First-principles data

[DFT-PBE] IrNiGeSi (Pmn21), (100) surface, 5.3 Å film: work function Φ = 4.71 eV